Simulation summary

We ran optB86b-vdW on r²SCAN geometries on vacancy-mediated migration of Hf in tantalum(III) nitride (TaN) (P-6m2, #187) (on the Ta sublattice, in a pair with one Ta vacancy) (remark: not checked against measurements; activation energies built on it missed their lab check) and found that its barrier to migration parallel to the (001) plane is 3.77 eV, its upper limit on the migration energy for diffusion in all three dimensions is 3.94 eV and its highest saddle-point energy for solute jumps, relative to the most stable solute–vacancy pair is 3.01 eV.
We ran HSE06 on r²SCAN geometries on an O atom (bonded to 2 Ga and 1 Zn; 2.69 Å from the defect) at an O vacancy (charge 0; the missing O was bonded to 3 Ga; nearest metals Ga at 1.5 Å, Ga at 1.6 Å, Ga at 2.6 Å, Ga at 3.5 Å and Zn at 3.5 Å) in amorphous In-Ga-Zn oxide (In:Ga:Zn = 1:4:1) (remark: such values missed their lab check; a learned potential made the glass; the sign means little, as η is near 1) and found that its C_Q (e²qQ/h) of ¹⁷O is 4.37 MHz.
When vacancy-mediated migration of Ti in AlOs (Pm-3m, #221) (Ti substituting for Os together with an Os vacancy as the initial state, whose lowest-energy solute-vacancy complex places Ti on an Al site) is calculated with optB86b-vdW on r²SCAN geometries (remark: not checked against measurements; the host rearranges differently round the pair and the lone vacancy), the vacancy–solute binding energy, positive for attraction is 0.54 eV.
When a Ga atom (bonded to 5 O; 3.51 Å from the defect) at an O vacancy holding two H (charge +2; as one H on metal and a hydroxyl; the missing O was bonded to 2 Ga and 2 Zn; nearest metals Ga at 1.9 Å, Zn at 1.9 Å, Ga at 2.4 Å, Zn at 2.5 Å and Zn at 3.3 Å) in amorphous GaZnO_x (Ga/Zn = 2/1) is calculated with HSE06 on r²SCAN geometries (remark: such values missed their lab check; a learned potential made the glass), the ⁷¹Ga quadrupolar coupling constant C_Q is -10.4 MHz.
When an O atom (bonded to 3 In and 1 Ga at 1.83 to 2.30 Å) in amorphous In-Ga oxide (In:Ga = 3:1) (defect-free, quenched sample 6) is calculated with HSE06 on r²SCAN geometries (remark: such values missed their lab check; a learned potential made the glass), the C_Q (e²qQ/h) of ¹⁷O is -2.78 MHz.
We ran DD-r²SCAN on As on Si's site next to N on C's site in 4H-SiC (P63mc) (in its lowest form at each charge) (remark: not checked against measurements) and found that its minimum principal component of the elastic dipole tensor, charge state +1, Fermi level at the valence band maximum (positive for expansion) is -3.1 eV, its P2 (principal elastic dipole components ordered P1 ≤ P2 ≤ P3, positive = expansive), q = +1, EF = E_VBM is 1.8 eV and its most positive principal value of the elastic dipole tensor for charge state +1, Fermi level pinned at the VBM (positive for an expansive defect) is 14.6 eV.
When the S-vacancy pair (S_O–v_O) in monoclinic hafnium(IV) oxide (charge +1, spin 1/2, on the O site with 3 Hf at a mean 2.08 Å and the O site with 3 Hf at a mean 2.08 Å, about C1 symmetry, nucleus: O with 4 Hf at 2.10 to 2.29 Å, 2.15 Å from the atom with the most spin) is calculated with HSE06, the oxygen-17 hyperfine interaction tensor eigenvalue closest to zero is -4.18 MHz, the ¹⁷O principal hyperfine coupling constant (middle by magnitude) is -4.39 MHz, the largest-magnitude principal value of the ¹⁷O hyperfine tensor is -16.3 MHz and the core-polarization contribution to the ¹⁷O isotropic hyperfine coupling constant is 2.48 MHz.
We ran r2SCAN on Ar segregated at the Σ9 (221)[1-10] symmetric tilt grain boundary in bcc Mo (solute coverage of one atom per 0.89 nm²) (remark: only its sign was checked against measurements) and found that its ΔW_sep per solute atom (Rice-Wang), as-cleaved solute site, negative for embrittlement is -4.42 eV and its solute-induced change in work of separation, without solute migration to a more stable surface site is -0.79 J m-2.
When La on Hf's site in HfSiO4 (I41/amd) (charge 0, spin 1/2, about C1 symmetry, nucleus: O with 1 Si at 1.64 Å and 2 Hf at 2.12 to 2.27 Å, 2.7 Å from the atom with the most spin) is calculated with DD-PBE0 on HSE06 geometries (remark: the defect's images may have set the spin's place), the Fermi contact hyperfine coupling a_iso of ¹⁷O is -5.39 MHz, the ¹⁷O dipolar hyperfine coupling T (A∥ = a_iso + 2T) is -2.13 MHz, the electric quadrupole interaction constant eQV_zz/h of O-17 is 3.34 MHz and the Voronoi spin population of the atom is 0.010 electrons.
When an O atom (bonded to 1 Ga and 3 Zn at 1.86 to 2.11 Å) in amorphous In-Ga-Zn oxide (In:Ga:Zn = 1:3:6) (defect-free, quenched sample 8) is calculated with r2SCAN (remark: such values missed their lab check; a learned potential made the glass), the C_Q (e²qQ/h) of ¹⁷O is -2.23 MHz and the EFG asymmetry parameter η is 0.17.
We ran PBEsol at r²SCAN's lattice on Al on Sc's site next to Zr on Sc's site in cubic Sc2O3 (Ia-3) (charge -1, C1 symmetry) and found that its average Al–O bond length (3 bonds of the defect Al, 80-site supercell, single k-point) is 1.937 Å.
When the gas-phase ligand exchange TiCpCl3 + SiH3N(CH3)2 → Ti(N(CH3)2)CpCl2 + SiH3Cl is calculated with ωB97M-V//ωB97X-D3(BJ) (remark: not checked against measurements), the enthalpy barrier at 298 K with respect to the free reactants on the singlet potential energy surface is 53.3 kJ/mol.
When the reaction O-AlMeCl* + H → O-AlCl(CH2)* + H2 (hydrogen abstraction by a radical; following O-H* + AlMe2Cl → O-AlMeCl* + CH4; the grafted Al is bonded to one O and one OH of the surface) on α-cristobalite SiO2(101) with 4.9 single silanols per nm² (1.63 nm² cell) is calculated with rev-vdW-DF2//r²SCAN+rVV10 (remark: not checked against measurements), the E_act (adsorbed reactants → TS) is 0.10 eV, the transition-state energy relative to the separated reactants is 0.04 eV, the reverse barrier height measured from the adsorbed product state is 0.30 eV and the overall barrier for reaction and desorption, taken as the largest uphill energy difference from any earlier to any later state is 0.10 eV.
When the reaction In(OiPr)* + F* + iPrOH(g) → In(OiPr)2* + HF(g) at a top In atom (originally bonded to 3 O and 3 F) on bixbyite-structure In2O3(111) fluorinated to 3.4 F per nm² (surface area of 1.78 nm² per cell) is calculated with RPBE//r²SCAN+rVV10 (remark: not checked against measurements), the energy change on ligand uptake is 0.80 eV.
We ran r2SCAN on titanium disilicide (TiSi2) (P6222, #180) (C40 phase, under uniaxial tensile stress along [2-1-10]) and found that its lateral strain ε_lat parallel to [0001] at 15% axial extension is -1.8 % and its lateral strain ε_lat parallel to [0001] at 17.5% axial extension is -2.3 %.
We ran PBEsol ΔSCF on HSE06 geometries on a Si atom (bonded to 3 Si at 2.35 to 2.42 Å; 2.1 Å from the defect's centre; 8.8 Å into the Si from the interface) at a Si vacancy (charge -2; 8.6 Å into the Si from the interface) in a stack of SiO2 on Si(110) (remark: atoms' shifts narrowly missed their lab check; one small model of the interface; the frozen core made Si's shifts 12% too large in test molecules) and found that its Si 2p core-level shift relative to the same atom in the defect-free structure is -0.83 eV, its Si 2p initial-state shift referenced to the same atom without the defect is -0.64 eV and its final-state contribution to the Si 2p core-level shift relative to the same atom without the defect is -0.19 eV.
When O on N's site next to O on N's site in h-BN (P63/mmc) (at the measured lattice, charge -1, spin 1/2, about C1 symmetry, nucleus: O with 2 B at 1.37 Å, part of the defect, 2.56 Å from the atom with the most spin) is calculated with r²SCAN on HSE06 geometries (remark: in a test radical the isotropic part was over 25% off the all-electron value), the Fermi contact hyperfine coupling a_iso of ¹⁷O is -4.82 MHz and the ¹⁷O dipolar hyperfine coupling T (A∥ = a_iso + 2T) is -0.77 MHz.
We ran HSE06 on r²SCAN geometries on a Ga atom (bonded to 5 O; 3.60 Å from the defect) at an O vacancy holding one H (charge +1; as H on metal; the missing O was bonded to 3 In and 1 Ga; nearest metals In at 2.2 Å, In at 2.2 Å, In at 2.2 Å, Ga at 2.3 Å and Ga at 4.0 Å) in amorphous InGaO_x (In/Ga = 2/1) (remark: such values missed their lab check; a learned potential made the glass) and found that its ⁷¹Ga quadrupolar coupling constant C_Q is 18.0 MHz.
When a parallel bilayer of GaSe in AbbA BccB stacking (at +2% biaxial strain, sites lettered from the bottom, anions in capitals) is calculated with rev-vdW-DF2 (remark: not checked against measurements), the valence-band maximum (VBM) vs. vacuum above the slab is -5.612 eV and the conduction band edge Ec relative to the vacuum level on the upper side is -4.652 eV.
We ran r²SCAN ΔSCF on r²SCAN+rVV10 geometries on a C atom (in C16H41HfN4, which has no bond to the surface; bonded to 2 H, N and C; C-N 1.50 Å, C-C 1.52 Å; one of 3 alike) of reacted Hf(NEt2)4 (turned into C16H41HfN4 (with H from the slab, with no bond to the surface)) on H_fcc/Ru(0001) at θ_H = 1 (adsorbed at an areal density of 0.63/nm²) (remark: not checked against measurements; other products may be lower) and found that its initial-state part of the C 1s shift (relative to C bonded to 2 H, N and C in gaseous Hf(NEt2)4, a mean over 8 such atoms, after adding the adsorbate-free surface's work function) is 2.52 eV.
We ran ωB97M-V/SMD//B3LYP-D4 with no outer waters on the aqueous species TiO(C6H4NO2)(OH)3²⁻ (distorted octahedral, singlet, ligand bound by 1 carboxyl O and 1 ring N; ligand, in any protonation state: picolinate) and found that its Ti partial atomic charge (IAO) is 1.34 e, its intrinsic atomic orbital charge on the picolinate ligand is -0.73 e, its net charge on the oxo O atom from IAO population analysis is -0.84 e, its mean IAO partial charge on the OH ligands is -0.59 e and its IAO charge on the most positive H is 0.375 e.
We ran r²SCAN+rVV10 on monoclinic (P21/c) ZrO2 with V on 6.25% of the cation sites and N on 3.12% of the anion sites (stress-free, one quasi-random Zr30V2O62N2 cell) (remark: not checked against measurements) and found that its bulk modulus (Voigt–Reuss–Hill average) is 171 GPa and its isotropic aggregate shear modulus, (GV + GR)/2 is 87 GPa.
We ran r2SCAN on a freestanding [10-10]-oriented nanowire, 0.97 nm in diameter, of niobium disilicide (NbSi2) (P6222, #180) (42-atom Nb14Si28 repeat unit, axial transport at 300 K) (remark: not checked against measurements) and found that its ballistic conductance G with a rigid -0.2 eV shift of the Fermi level is 3.06 G₀, its ballistic conductance G with a rigid -0.1 eV shift of the Fermi level is 2.65 G₀, its ballistic conductance G with a rigid +0.1 eV shift of the Fermi level is 2.64 G₀ and its ballistic conductance G with a rigid +0.2 eV shift of the Fermi level is 2.94 G₀.
We ran r2SCAN on molybdenum hemicarbide (Mo2C) (Pbcn, #60) (ζ-Fe2N type, a < c < b, tensile σ along [010] only, all other stress components zero) and found that its separation of the molybdenum–carbon neighbours most extended by the load at 0% applied tensile strain is 2.104 Å, its separation of the molybdenum–carbon neighbours most extended by the load at 1% applied tensile strain is 2.110 Å, its separation of the molybdenum–carbon neighbours most extended by the load at 2.5% applied tensile strain is 2.119 Å, its separation of the molybdenum–carbon neighbours most extended by the load at 5% applied tensile strain is 2.137 Å, its separation of the molybdenum–carbon neighbours most extended by the load at 7.5% applied tensile strain is 2.155 Å and its separation of the molybdenum–carbon neighbours most extended by the load at 10% applied tensile strain is 2.176 Å.